Simulation summary

Formula; Symmetry; Theory; Lowest zone-center optical phonon frequency (negative if imaginary) [cm^-1]
LaRuNiGa2; P4/nmm; PBEsol; 26.59
SrPt2In2; C2/m, #12; MACE-MPA-0 (machine-learned potential); 58.08
Hf2Co4Ga3; C2/m, #12; PET-OMat-S (machine-learned potential); 66.61
Y6MnAs2; P-62m; PBEsol; 70.80